Task: estimate the r2SCAN+U result for nickel bromate (No. 4).
Answer: bulk modulus 32 GPa

Task: estimate the r2SCAN+rVV10 result for Cs4 Ge6 Mg7 Sb10 (No. 161).
Answer: bulk modulus 38 GPa